First-principles data

Fe2ReAl (P4/mmm) by r2SCAN meta-GGA -> magnetic moment 0.00 μB/atom
ThPdGa5(113) (P4/mmm) by r2SCAN meta-GGA -> surface energy 0.94 J/m2
Mn5Al2Ge (I4/mmm) by r2SCAN meta-GGA -> formation energy -0.23 eV/atom
LiHg3(10-10) (P6_3/mmc) by GGA-PBEsol -> work function 3.92 eV